* AmClF2 [Cmcm]: r2SCAN shifted to the HSE06 gap onset of direct absorption at 1 per μm 3.33 eV, theoretical onset above band gap 0.16 eV, onset of direct absorption at 10 per μm 7.87 eV, direct absorption at 589 nm 0.00 per μm, efficiency of an ideal solar cell 0.5 μm thick by direct absorption 1.9 %